Calculated properties

According to GFN1-xTB (tight binding), TiMoS2Se2 (P3m1) (remark: doubtful: it relaxed to a cell whose proportions differ from the given one's by over 8%) has a density of states within about 0.4 eV of the Fermi level of 0.523 states/eV per atom.
At the DFT (PBE) level, orthorhombic Ta2AsP (No. 44) shows a density of states within about 0.4 eV of the Fermi level of 0.191 states/eV per atom.
According to DFT-LDA, substitutional Sc on the Ta site (site 1 of 3) in rhombohedral TiTa3C3 (No. 160) (1/12 substitution) has a density of states within about 0.4 eV of the Fermi level of 0.368 states/eV per atom.
At the DFT (PBE) level, neutral antisite Pd on the Al sublattice in cubic Li2PdAl (No. 216) (32-atom supercell) shows a density of states within about 0.4 eV of the Fermi level of 0.391 states/eV per atom.